DFT results

[PBE] Al2GaInO8Zn2 in C2/m, #12 (remark: doubtful: it includes the strain energy of another functional's geometry): energy of mixing from ZnInAlO4 and ZnGaAlO4 in the Imma structure = 5.073 meV/atom